{"formula": "ZrBr3 adsorbed on Si-terminated ZrSi2(021) (axes c < a < b)", "xc": "rev-vdW-DF2", "shortest interfacial Zr–Si bond, adsorbate Zr to surface Si [Å]": 2.63, "shortest zirconium-zirconium bond from adsorbate to surface [Å]": 3.38, "shortest interfacial Br–Zr bond, adsorbate Br to surface Zr [Å]": 2.94, "d_max(Zr-Br) within the adsorbate [Å]": 2.67}
{"formula": "interstitial O in amorphous In-Zn-O with an In/Zn atomic ratio of 2/1", "case": "site with a peroxide configuration at q = 0, one O bonded to two In (2.11, 2.23 Å), the other to Zn (1.97 Å) and In (2.20 Å), E_F at the CBM, referenced to ½O₂", "xc": "r²SCAN", "remark": "a learned potential made the glass; not checked against measurements, and a related check on crystals missed; a single hole may be bound too weakly; one site in one model", "E_form, charge state -1 [eV]": 0.48}
{"formula": "gas-phase electron-impact dissociative ionization C₂Cl₄ + e⁻ → Cl⁺ + CCl₂CCl + 2e⁻", "case": "parent molecule: tetrachloroethylene", "xc": "CCSD(T)//ωB97X-D3(BJ)", "thermochemical onset at 0 K [eV]": 16.69}
{"formula": "4H hexagonal LaScO3", "case": "stress-free", "xc": "r2SCAN+rVV10", "remark": "not checked against measurements; the 4H hexagonal cell's phonons weren't tested", "total energy with respect to the perovskite phase [meV per formula unit]": 638.3}
{"formula": "Rh_5 cluster adsorbed on Rh(111)", "case": "most stable configuration found, no reaction with the surface", "xc": "RPBE", "remark": "the same calculation in r2SCAN+rVV10 missed its lab check; its magnetic state differs between methods", "average adatom–adatom binding energy per atom of the cluster, isolated-adatom reference (positive = attractive) [eV]": 0.62, "energy to remove one atom from the cluster as an isolated adatom [eV]": 0.96, "energy per atom above the bulk-metal reference [eV]": 0.72, "binding energy per atom relative to free atoms (positive = bound) [eV]": 4.26, "reaction energy for dissociation into adsorbed fragments of 3 and 2 atoms [eV]": 1.16}
{"formula": "zinc-blende GaAs", "sg": "F-43m", "case": "P on Ga's site, charge +1, 1 unpaired electron, no free-carrier scattering, 1e20 defects/cm³", "xc": "PBEsol (partly with r2SCAN force constants) + T-matrix and Boltzmann transport", "remark": "the same calculation in r2SCAN missed its lab check on dopants that give free carriers; the defect's scattering is probably a little low; leaves out scattering by the defect's spin or reorientation; from a small supercell, whose images affect the defect strongly", "mean phonon-defect scattering rate at 0.5 THz (force-constant perturbation only) [ns⁻¹]": 0.20, "mean phonon-defect scattering rate at 1 THz (force-constant perturbation only) [ns⁻¹]": 5.2, "mean phonon-defect scattering rate at 1.5 THz (force-constant perturbation only) [ns⁻¹]": 69, "mean phonon-defect scattering rate at 2 THz (force-constant perturbation only) [ns⁻¹]": 55, "mean phonon-defect scattering rate at 3 THz (force-constant perturbation only) [ns⁻¹]": 26, "mean phonon-defect scattering rate at 4 THz (force-constant perturbation only) [ns⁻¹]": 29}
{"formula": "surface reaction CH₂CC_ads → CHCC_ads + H_ads on single-crystal Mo(321)", "xc": "optB88-vdW//rev-vdW-DF2", "remark": "the same calculation in rev-vdW-DF2 missed its lab check", "E_a from the adsorbed reactant [eV]": 0.56}
{"formula": "the gas-phase dissociation SbH2Et⁻ → SbH2 + C2H5⁻", "xc": "ωB97M-V//ωB97X-D3(BJ)", "remark": "not checked against measurements; the ion is at best metastable", "dissociation energy D_0 [eV]": 1.75}
{"formula": "monoclinic HfO2", "sg": "P21/c", "case": "C on O's site next to In on Hf's site, charge 0, at a 3-fold site of O, C1 symmetry", "xc": "HSE06 at r2SCAN's lattice", "C–O bond length at the defect [Å]": 1.444}
{"formula": "α-quartz silicon dioxide", "sg": "No. 154", "case": "(V_Si + Hᵢ) complex, in the q = -1 charge state", "xc": "r²SCAN", "remark": "such values missed their lab check", "initial-state chemical shift of the oxygen 1s binding energy for one atom 3.8 Å from the centre of the defect, referenced to the perfect lattice [eV]": -0.78, "initial-state chemical shift of the oxygen 1s binding energy for one atom 4.0 Å from the centre of the defect, referenced to the perfect lattice [eV]": -1.27}
{"formula": "thermal ALD of TiAl on Al-terminated γ-TiAl(110) from Ti(N(CH3)2)2Cl2, then AlCl3, then H2", "case": "doses: 10 Pa for 2 s then 100 Pa for 10 s then 100 Pa for 10 s, with 5 s purges", "xc": "a mean-field microkinetic model on r2SCAN+rVV10//rev-vdW-DF2 (worse than guessing on published processes)", "remark": "this model missed its lab check; growth from the precursor alone may be false; the model has no sink for the precursor's carbon, so any that stays limits growth; saturation is unsure, as dense layers rebuild the surface; the slab's lower magnetic state isn't used; etching, with solid TiC favoured; that may be false, as this functional puts deposition too far uphill", "net Al deposition per ALD cycle at 400 °C [atoms/nm²]": -0.39, "net Ti deposition per ALD cycle at 400 °C [atoms/nm²]": -0.39}
{"formula": "vapor-phase Co(CO)(NO)(PH₃) splitting into neutral Co(NO)(PH₃) and CO fragments", "xc": "CCSD(T)//ωB97X-D3(BJ)", "remark": "not checked against measurements; some of this molecule's thresholds have a large triples correction", "ΔE_diss(0 K) [eV]": 1.81}
{"formula": "orthorhombic Al₂Ti", "sg": "No. 65", "case": "substitutional Al on the Ti sublattice paired with a single Ti vacancy, a < b setting", "xc": "r²SCAN", "remark": "not checked against measurements; may not be converged with the cell's size; uses lower magnetic states in which it wasn't relaxed", "ΔV_m (b axis) [Å³]": 3.9, "Vineyard attempt frequency along b [THz]": 58, "magnitude of the imaginary frequency at the saddle point along b [THz]": 4.0}
{"formula": "amorphous In-Ga oxide (In:Ga = 1:1)", "case": "Ga atom (bonded to 5 O; 3.60 Å from the defect) at interstitial H (charge -1; as a hydroxyl; nearest metals Ga at 2.6 Å, In at 2.6 Å, In at 2.6 Å, In at 2.7 Å and In at 3.2 Å)", "xc": "HSE06 on r2SCAN geometries", "remark": "such values missed their lab check; a learned potential made the glass; it may ionize in a larger cell; metals trap two of the electrons, and in HSE06 such forms are almost never as stable as charge +1", "C_Q (e²qQ/h) of ⁷¹Ga [MHz]": -21.7}
{"formula": "clean Mo(110) vs. amorphous SiO₂ with 4.1 OH/nm²", "case": "initial uptake of triethylaluminium after the inhibitor (dimethylamino)trimethylsilane (100 Pa; a full layer wherever it stays), precursor pressure at the surface 10 Pa", "xc": "transition-state theory on rev-vdW-DF2//r2SCAN+rVV10 (no better than guessing on published processes)", "remark": "this method missed its lab check on sticking probabilities; first steps on ideal surfaces, not a film's selectivity; one patch of a glass that a learned potential made; the slab has a lower form; this approach missed its lab check on selectivity; uptake on Mo(110) may be too high; uptake on SiO2 may be too high", "log10 uptake rate on Mo(110) minus log10 uptake rate on SiO₂ at 150 °C": 22.1}
{"formula": "reaction SiF* + H* → HF* + Si* on Si-terminated MnP-type RhSi(011) (axes b < a < c)", "xc": "rev-vdW-DF2", "length of the breaking F-Si bond in the transition state [Å]": 2.00, "d(F–H) at the transition state for the incipient bond [Å]": 1.18, "absolute value of the transition-state imaginary frequency, frozen slab [cm^-1]": 841, "net Bader charge of the adsorbate at the transition state [e]": 0.31, "ZPE(TS) − ZPE(reactant state) [eV]": -0.10}
{"formula": "vapor-phase Rh(SiH₃)(CO)₃ splitting into neutral Rh(CO)₃ and SiH₃ fragments", "xc": "r2SCAN-D4//ωB97X-D3(BJ)", "remark": "not checked against measurements", "ΔE_diss(0 K) [eV]": 2.70}
{"formula": "amorphous oxide with a metal composition of In:Ga:Zn = 3:2:1", "case": "Zn atom (bonded to 5 O at 1.93 to 2.12 Å), defect-free quenched configuration #2", "xc": "r2SCAN with semicore states", "remark": "such values missed their lab check; a learned potential made the glass", "zinc-67 quadrupolar coupling C_Q [MHz]": 25.9}
{"formula": "vacancy of O at the head-to-tail 90° domain wall on (101) in tetragonal PbTiO3", "case": "charge state +2, defect at fractional coordinates (0, 0.5, 0.5) of the nonpolar parent cell, one defect per 89 Å² of domain wall", "xc": "r2SCAN on r2SCAN+rVV10 geometries", "remark": "not checked against measurements; a lower bound", "domain-wall motion barrier without the defect, for the same wall area [eV]": 0.047}
{"formula": "low-density a-InGaZnO₄ model with ρ = 5.24 g·cm⁻³", "case": "O atom (bonded to 1 In, 1 Ga and 1 Zn; 2.66 Å from the defect) at interstitial H (charge -1; as a hydroxyl; nearest metals In at 2.5 Å, In at 2.7 Å, Zn at 2.8 Å, In at 2.8 Å and In at 3.1 Å)", "xc": "LAK on r2SCAN geometries", "remark": "such values missed their lab check; a learned potential made the glass; metals trap two of the electrons, and in HSE06 such forms are almost never as stable as charge +1; includes a lasting rearrangement of the glass", "¹⁷O C_Q [MHz]": 4.12}
{"formula": "CCHCHC(ads) → CHCHC(ads) + C(ads) on Ir(211)", "xc": "harmonic transition-state theory on r2SCAN+rVV10//rev-vdW-DF2", "remark": "the same calculation in rev-vdW-DF2 missed its lab check on barriers; a much lower path may exist", "decadic logarithm of the forward rate coefficient in s⁻¹ at 200 °C": 1.6, "decadic logarithm of the forward rate coefficient in s⁻¹ at 300 °C": 3.6, "decadic logarithm of the forward rate coefficient in s⁻¹ at 400 °C": 5.0, "lg(k_rev/s⁻¹) at 300 °C, site-normalised, unit coverages": -1.3}
{"formula": "amorphous hydrogenated silicon nitride (SiN:H) with 20 atomic percent hydrogen (simulation cell Si₄₄N₆₂H₂₆)", "case": "reaction Si-N + CH3OH → Si-OCH3 + H-N of one molecule with one Si-N bond, mean value for 3 representative bonds", "xc": "PBE0-D3(BJ) on r2SCAN+rVV10 geometries", "remark": "barely checked against measurements; the glass is a bond-switching model; probably about 0.2 eV too low, to judge by coupled cluster on molecules; many such bonds gave no path; at some sites the attacked bond doesn't fully break; a higher saddle may lie on the way; at some sites it includes the molecule's move from another atom, where it may react more easily", "activation energy E_a from the lowest-energy pre-reaction state at the bond [eV]": 1.81}
{"formula": "oxygen vacancy near the a-SiO₂/a-InGaZnO₄ interface", "case": "0.1 Å into the amorphous SiO2 from interface 2, total charge +1, reaction: H in the O vacancy → the vacancy + H on a nearby anion", "xc": "r2SCAN + harmonic transition-state theory", "remark": "one path at one site in one model; only H's modes are counted; no tunnelling; not checked against measurements", "KIE (k_H/k_D) of the forward reaction at 125 °C": 2.2, "KIE (k_H/k_D) of the forward reaction at 400 °C": 1.7, "KIE (k_H/k_D) of the reverse reaction at 125 °C": 4.6, "KIE (k_H/k_D) of the reverse reaction at 400 °C": 2.6}
{"formula": "surface reaction SiCl₂I₂* → SiClI₂* + Cl* on the Si-terminated PtSi(011) surface (axes b < a < c)", "xc": "harmonic transition-state theory on r2SCAN+rVV10//rev-vdW-DF2", "remark": "the same calculation in rev-vdW-DF2 missed its lab check on barriers; a bond is so stretched that an adsorbate may be little more than its pieces; further bonds break past the saddle", "lg(k_rev/s⁻¹) at 300 °C, site-normalised, unit coverages": -8.9}
{"formula": "oxygen vacancy in amorphous In–Zn–O (In:Zn = 1:3)", "case": "O site coordinated to 4 Zn, mean of 3 sites", "xc": "HSE06", "remark": "a learned potential made the glass; not checked against measurements; the RPA puts such levels lower in energy; leaves out sites that trap nothing; some of its traps are shallow in r2SCAN, and may ionise in a larger cell", "transition level ε(0/2+) measured down from the CBM [eV]": -0.08, "+2/0 defect level depth below the conduction band edge (positive = below E_C), after any hop to a lower-energy site in each charge state [eV]": -0.62, "+2/0 transition level below the conduction band, with both charges kept at one site [eV]": -0.08}
{"formula": "complex of H with a Si dangling bond (back-bond atoms: Ge, O, Si) near the interface of HfO₂/SiO₂ on Si₀.₅Ge₀.₅(001) held at the in-plane lattice constant of Si", "case": "0.6 Å deep in Si₀.₅Ge₀.₅, from interface 1 at its top (001) face bordering SiO₂", "xc": "HSE06", "remark": "one site in one model", "spin-only total magnetic moment of the supercell, charge state 0 [μB]": 0.00}
{"formula": "hexagonal SiC (silicon carbide)", "sg": "No. 186", "case": "4H polytype, (0001) biaxial tension, equal in-plane strains, zero stress normal to the plane", "xc": "r²SCAN", "strain energy at 24% biaxial strain [meV per atom]": 1285.3, "strain energy at 26% biaxial strain [meV per atom]": 1434.0}
{"formula": "vapor-phase Pd(O₂CH)₂ splitting into neutral Pd(O₂CH) and O₂CH fragments", "xc": "PBE0-D3(BJ)//ωB97X-D3(BJ)", "remark": "not checked against measurements", "ΔE_diss(0 K) [eV]": 3.23}
{"formula": "Si(100)-2×1 covered by NH₂ and H (one each per dimer), same-side NH₂ arrangement along the dimer row", "case": "reaction N-H* + Hf(NEtMe)4 → N-Hf(NEtMe)3* + HNEtMe (first ligand exchange), slab model with a 1.18 nm² lateral cell", "xc": "RPBE//r2SCAN+rVV10", "remark": "r2SCAN+rVV10 missed its lab check on barriers", "energetic span of the reaction path, desorption included (largest rise from any state to a later one) [eV]": 1.57}
{"formula": "amorphous oxide with a metal composition of In:Ga:Zn = 3:1:2", "case": "Ga atom (bonded to 4 O; 3.67 Å from the defect) at interstitial H (charge -1; as a hydroxyl; nearest metals Ga at 2.4 Å, In at 2.6 Å, Zn at 2.7 Å, In at 2.7 Å and In at 2.9 Å)", "xc": "HSE06 on r2SCAN geometries", "remark": "such values missed their lab check; a learned potential made the glass; metals trap two of the electrons, and in HSE06 such forms are almost never as stable as charge +1; includes a lasting rearrangement of the glass", "C_Q (e²qQ/h) of ⁷¹Ga [MHz]": 7.9}
{"formula": "α-germanium", "case": "Al_Ge, defect charge -1, carrier-phonon scattering not included", "xc": "r2SCAN + T-matrix and Boltzmann transport", "remark": "this method missed its lab check on dopants that give free carriers", "κ_ph (T = 300 K, n_def = 1 × 10¹⁷ cm⁻³) [W/m-K]": 60.4, "κ_ph (T = 300 K, n_def = 1 × 10¹⁸ cm⁻³) [W/m-K]": 60.3, "κ_lat(300 K) at a defect concentration of 1×10¹⁹ cm⁻³ [W/m-K]": 59.2, "phonon thermal conductivity at 300 K and a defect density of 1 × 10²⁰ cm⁻³ [W/m-K]": 51.1, "k_L (300 K, defect conc. 1e21 cm⁻³) [W/m-K]": 29.1}
{"formula": "amorphous oxide with a metal composition of In:Ga:Zn = 2:3:1", "case": "Ga atom (neighbours O at 1.79, 1.80, 1.87 and 1.91 Å; nearest metal Zn at 2.93 Å; 2.42 Å from the defect) at interstitial H (charge +1; as a hydroxyl; nearest metals Ga at 2.4 Å, Ga at 2.5 Å, Ga at 2.8 Å, Ga at 2.8 Å and In at 3.2 Å)", "xc": "r2SCAN ΔSCF", "remark": "not checked against measurements; a learned potential made the glass; without the cell's charged background, about 0.2 eV higher per unit of positive charge", "Ga 2p chemical shift in binding energy, referenced to the average of all Ga sites in the defect-free film [eV]": 0.48}